{"formula": "Sc3Pt3CuGe2", "sg": "P-62m", "xc": "r2SCAN", "field gradient Vzz (Sc) [×10²¹ V/m²]": -0.95, "field gradient's asymmetry (Sc)": 0.78, "quadrupole coupling size (Sc) [MHz]": 5.04, "highest NQR line (Sc) [MHz]": 1.01, "field gradient Vzz (Cu) [×10²¹ V/m²]": -4.95, "field gradient's asymmetry (Cu)": 0.00}
{"formula": "triclinic C15H14O2", "sg": "#2", "xc": "r2SCAN+rVV10", "shear modulus [GPa]": 5.6, "Young's modulus [GPa]": 14.6, "Poisson ratio": 0.29, "density [g/cm³]": 1.37, "hydrostatic bulk modulus [GPa]": 11.4, "universal anisotropy index": 1.8}
{"formula": "monoclinic RbYS2O8", "sg": "#13", "xc": "r2SCAN", "field gradient Vzz (Rb) [×10²¹ V/m²]": 2.84, "field gradient's asymmetry (Rb)": 0.75, "quadrupole coupling size (Rb) [MHz]": 9.17, "highest NQR line (Rb) [MHz]": 5.00, "field gradient Vzz (Y) [×10²¹ V/m²]": -3.14, "field gradient's asymmetry (Y)": 0.87}
{"formula": "cubic PbCa6O8", "sg": "#225", "xc": "r2SCAN", "mean Bader basin volume (Ca) [Å³]": 11.9, "mean Bader basin volume (Pb) [Å³]": 13.8, "mean Bader basin volume (O) [Å³]": 16.8}